DFT results

Within r2SCAN+D3(BJ), trigonal CsGeO6Cl (P312) is found to have a calculated minimum vertical band gap of 2.963 eV. Within PBEsol, orthorhombic Mg3Hg2S4Te (Imm2) is found to have a volume of 25 Å^3/atom. Within r2SCAN, orthorhombic BaCa3S4 (Cmmm) is found to have an isotropic shear modulus μ (Hill approximation) of 35.93 GPa, an isotropic Young's modulus in the Voigt–Reuss–Hill (VRH) scheme of 88.76 GPa, a Poisson's ratio (Voigt–Reuss–Hill average) of 0.235, a polycrystalline longitudinal elastic wave velocity v_l of 5.771 km/s and a transverse wave speed c_T in a polycrystalline solid of 3.396 km/s. Within optB88-vdW, triclinic C10H6Cl2N2S2 (P-1) (pressurized to 2 GPa) is found to have a directional harmonic mean hole mass ⟨1/m_h*⟩⁻¹ of 4.209 m_0. Within DD-r2SCANH, Cs2NaScCl6 double perovskite (Fm-3m) ((001) in-plane biaxial strain of -2%) is found to have a calculated minimum vertical band gap of 7.598 eV. Within GFN1-xTB (tight binding), monoclinic ZrTi3Se12 (Cm) (uniaxial strain ε = +1% along [100]) is found to have a volume of 19 Å^3/atom. Within MGGAC, trigonal HfPt2SSe5 (P3m1) is found to have a calculated VBM–CBM gap of 0.6 eV. orthorhombic ZrMoSi (Pnma) ((100) in-plane biaxial strain of +1%) was studied in PET-OMat-S (machine-learned potential), where its volume equals 17 Å^3/atom. Within MACE-MPA-0 (machine-learned potential), trigonal Fe2Ga3 (P-3m1) is found to have a volume of 15 Å^3/atom. cubic TiIn7 (Fm-3m) was studied in HSEsol, where its calculated VBM–CBM gap equals 0.0 eV. tetragonal Pd2Au2Al (I4/mmm) was studied in PET-OMat-S (machine-learned potential), where its formation energy equals -0.5 eV per atom. CoCu3Pt4 (P4/mmm) was studied in vdW-DF-cx, where its net magnetization equals 0.3 Bohr magnetons per atom. Within PBEsol, orthorhombic CsLuCdSe3 (Cmcm) is found to have an electron band mass of 0.21 m_0. Within r2SCAN, orthorhombic Pt6Zn3Al2Ga (Cmmm) is found to have a volume of 14 Å^3/atom. Within HSE06, Sr2NiO3F (P4/nmm) is found to have a calculated VBM–CBM gap of 0.0 eV. Within PET-OMat-S (machine-learned potential), rhombohedral MgCd2ZnTe4 (R3m) (R3m site ordering, fraction of unlike pairs = 20%) is found to have a formation energy of -0.6 eV per atom.